Relaxed structures from a DFT study of Ni(C2H4)Cl adsorbed on Al-terminated NiAl(100)

They can include metastable forms and reference structures, such as a clean host or a free molecule. Learned potentials proposed many of the starting structures, and made any amorphous part.

A slab (Al48C2ClH4Ni37), relaxed in rev-vdW-DF2 with the first 48 atoms held:
92
Lattice="10.3862 0 0 -3.9947 9.5872 0 0 0 25" pbc="T T F"
Al 1.997 0.4 6
Al 5.992 1.198 6
Al -0.399 1.997 6
Al 3.595 2.796 6
Al 7.59 3.595 6
Al 1.198 4.394 6
Al 5.193 5.193 6
Al -1.198 5.992 6
Al 2.796 6.791 6
Al 6.791 7.59 6
Al 0.399 8.389 6
Al 4.394 9.188 6
Ni 0 0 7.44
Ni 3.995 0.799 7.44
Ni 7.989 1.598 7.44
Ni 1.598 2.397 7.44
Ni 5.593 3.196 7.44
Ni -0.799 3.995 7.44
Ni 3.196 4.794 7.44
Ni 7.19 5.593 7.44
Ni 0.799 6.392 7.44
Ni 4.794 7.19 7.44
Ni -1.598 7.989 7.44
Ni 2.397 8.788 7.44
Al 1.997 0.4 8.881
Al 5.992 1.198 8.881
Al -0.399 1.997 8.881
Al 3.595 2.796 8.881
Al 7.59 3.595 8.881
Al 1.198 4.394 8.881
Al 5.193 5.193 8.881
Al -1.198 5.992 8.881
Al 2.796 6.791 8.881
Al 6.791 7.59 8.881
Al 0.399 8.389 8.881
Al 4.394 9.188 8.881
Ni 0 0 10.321
Ni 3.995 0.799 10.321
Ni 7.989 1.598 10.321
Ni 1.598 2.397 10.321
Ni 5.593 3.196 10.321
Ni -0.799 3.995 10.321
Ni 3.196 4.794 10.321
Ni 7.19 5.593 10.321
Ni 0.799 6.392 10.321
Ni 4.794 7.19 10.321
Ni -1.598 7.989 10.321
Ni 2.397 8.788 10.321
Al 6.788 7.589 11.726
Al 2.009 0.421 11.753
Al 5.998 1.164 11.795
Al -0.417 2.01 11.773
Al 3.594 2.787 11.774
Al 7.611 3.594 11.765
Al 1.198 4.398 11.764
Al 5.187 5.181 11.768
Al -1.193 5.991 11.765
Al 2.789 6.803 11.798
Al 0.412 8.388 11.784
Al 4.368 9.195 11.77
Ni 5.617 3.157 13.18
Ni 3.172 4.763 13.206
Ni 7.163 5.631 13.238
Ni 4.82 7.2 13.151
Ni -1.649 8.007 13.162
Ni -3.991 9.585 13.152
Ni 4.022 0.811 13.27
Ni 7.943 1.561 13.313
Ni 1.583 2.422 13.28
Ni -0.746 4.035 13.283
Ni 0.822 6.382 13.276
Ni 2.39 8.764 13.41
Al 7.608 3.63 14.541
Al 1.982 0.392 14.57
Al -0.415 1.964 14.585
Al 5.211 5.197 14.625
Al -1.224 6.049 14.579
Al 6.768 7.626 14.597
Al 0.326 8.361 14.608
Al 4.453 9.15 14.62
Al 3.626 2.763 14.664
Al 1.186 4.404 14.696
Al 2.887 6.757 14.717
Al 5.977 1.215 14.801
Ni 3.316 4.723 15.923
C 5.443 1.879 16.66
C 4.097 2.66 16.692
H 6.264 2.53 17.009
Cl 1.238 4.462 16.976
H 3.283 2.043 17.108
H 5.399 1.032 17.366
H 4.177 3.526 17.393

A slab (Al48C2ClH4Ni37), relaxed in rev-vdW-DF2 with the first 48 atoms held:
92
Lattice="10.3862 0 0 -3.9947 9.5872 0 0 0 25" pbc="T T F"
Al 1.997 0.4 6
Al 5.992 1.198 6
Al -0.399 1.997 6
Al 3.595 2.796 6
Al 7.59 3.595 6
Al 1.198 4.394 6
Al 5.193 5.193 6
Al -1.198 5.992 6
Al 2.796 6.791 6
Al 6.791 7.59 6
Al 0.399 8.389 6
Al 4.394 9.188 6
Ni 0 0 7.44
Ni 3.995 0.799 7.44
Ni 7.989 1.598 7.44
Ni 1.598 2.397 7.44
Ni 5.593 3.196 7.44
Ni -0.799 3.995 7.44
Ni 3.196 4.794 7.44
Ni 7.19 5.593 7.44
Ni 0.799 6.392 7.44
Ni 4.794 7.19 7.44
Ni -1.598 7.989 7.44
Ni 2.397 8.788 7.44
Al 1.997 0.4 8.881
Al 5.992 1.198 8.881
Al -0.399 1.997 8.881
Al 3.595 2.796 8.881
Al 7.59 3.595 8.881
Al 1.198 4.394 8.881
Al 5.193 5.193 8.881
Al -1.198 5.992 8.881
Al 2.796 6.791 8.881
Al 6.791 7.59 8.881
Al 0.399 8.389 8.881
Al 4.394 9.188 8.881
Ni 0 0 10.321
Ni 3.995 0.799 10.321
Ni 7.989 1.598 10.321
Ni 1.598 2.397 10.321
Ni 5.593 3.196 10.321
Ni -0.799 3.995 10.321
Ni 3.196 4.794 10.321
Ni 7.19 5.593 10.321
Ni 0.799 6.392 10.321
Ni 4.794 7.19 10.321
Ni -1.598 7.989 10.321
Ni 2.397 8.788 10.321
Al -0.382 2.013 11.738
Al 2.024 0.418 11.759
Al 5.994 1.163 11.768
Al 3.604 2.8 11.792
Al 7.612 3.606 11.762
Al 1.185 4.405 11.76
Al 5.184 5.182 11.78
Al -1.216 6.001 11.781
Al 2.778 6.8 11.779
Al 6.78 7.567 11.764
Al 0.396 8.403 11.796
Al 4.385 9.162 11.752
Ni 0.023 0.004 13.139
Ni 8.034 1.571 13.146
Ni 1.601 2.431 13.239
Ni 5.657 3.147 13.187
Ni 3.133 4.809 13.231
Ni 4.76 7.162 13.249
Ni -1.66 8.036 13.234
Ni 4.026 0.857 13.323
Ni -0.766 4.009 13.274
Ni 7.145 5.565 13.303
Ni 0.764 6.4 13.283
Ni 2.409 8.745 13.334
Al 1.977 0.447 14.603
Al 6.076 1.197 14.621
Al -0.393 1.957 14.56
Al 7.634 3.536 14.612
Al 5.208 5.113 14.639
Al -1.245 6.034 14.602
Al 6.742 7.615 14.611
Al 0.345 8.402 14.616
Al 4.46 9.208 14.574
Al 3.652 2.822 14.712
Al 1.156 4.388 14.675
Al 2.776 6.814 14.712
Ni 3.291 4.871 15.881
H 3.739 7.571 16.814
Cl 1.073 4.146 16.905
C 3.201 6.628 17.007
H 2.211 6.782 17.452
C 4.03 5.569 17.558
H 5.108 5.735 17.628
H 3.627 4.936 18.353

A slab (Al48C2ClH4Ni37), relaxed in rev-vdW-DF2 with the first 48 atoms held:
92
Lattice="10.3862 0 0 -3.9947 9.5872 0 0 0 25" pbc="T T F"
Al 1.997 0.4 6
Al 5.992 1.198 6
Al -0.399 1.997 6
Al 3.595 2.796 6
Al 7.59 3.595 6
Al 1.198 4.394 6
Al 5.193 5.193 6
Al -1.198 5.992 6
Al 2.796 6.791 6
Al 6.791 7.59 6
Al 0.399 8.389 6
Al 4.394 9.188 6
Ni 0 0 7.44
Ni 3.995 0.799 7.44
Ni 7.989 1.598 7.44
Ni 1.598 2.397 7.44
Ni 5.593 3.196 7.44
Ni -0.799 3.995 7.44
Ni 3.196 4.794 7.44
Ni 7.19 5.593 7.44
Ni 0.799 6.392 7.44
Ni 4.794 7.19 7.44
Ni -1.598 7.989 7.44
Ni 2.397 8.788 7.44
Al 1.997 0.4 8.881
Al 5.992 1.198 8.881
Al -0.399 1.997 8.881
Al 3.595 2.796 8.881
Al 7.59 3.595 8.881
Al 1.198 4.394 8.881
Al 5.193 5.193 8.881
Al -1.198 5.992 8.881
Al 2.796 6.791 8.881
Al 6.791 7.59 8.881
Al 0.399 8.389 8.881
Al 4.394 9.188 8.881
Ni 0 0 10.321
Ni 3.995 0.799 10.321
Ni 7.989 1.598 10.321
Ni 1.598 2.397 10.321
Ni 5.593 3.196 10.321
Ni -0.799 3.995 10.321
Ni 3.196 4.794 10.321
Ni 7.19 5.593 10.321
Ni 0.799 6.392 10.321
Ni 4.794 7.19 10.321
Ni -1.598 7.989 10.321
Ni 2.397 8.788 10.321
Al -0.391 2.02 11.738
Al 1.999 0.424 11.762
Al 5.976 1.18 11.764
Al 3.61 2.784 11.781
Al 7.597 3.627 11.759
Al 1.214 4.386 11.76
Al 5.208 5.195 11.796
Al -1.198 6.002 11.792
Al 2.811 6.778 11.779
Al 6.758 7.578 11.767
Al 0.393 8.376 11.78
Al 4.374 9.17 11.752
Ni 10.344 0.031 13.144
Ni 7.985 1.621 13.139
Ni 5.659 3.157 13.234
Ni -0.769 4.01 13.24
Ni 0.837 6.338 13.231
Ni -1.668 8.031 13.185
Ni 2.384 8.747 13.248
Ni 3.986 0.746 13.304
Ni 1.598 2.433 13.274
Ni 3.216 4.765 13.283
Ni 7.232 5.644 13.323
Ni 4.749 7.186 13.334
Al 1.925 0.417 14.613
Al 6.034 1.163 14.61
Al -0.439 1.987 14.56
Al 3.651 2.77 14.602
Al 7.641 3.594 14.603
Al 5.226 5.148 14.615
Al 6.757 7.667 14.621
Al 0.319 8.371 14.638
Al 4.387 9.257 14.574
Al 1.21 4.352 14.676
Al -1.197 6.056 14.711
Al 2.826 6.782 14.714
Ni 0.832 6.509 15.881
H 3.149 7.965 16.816
Cl 1.016 4.181 16.904
C 2.488 7.103 17.006
H 3.013 6.25 17.452
C 1.19 7.456 17.558
H 0.925 8.514 17.631
H 0.764 6.837 18.352
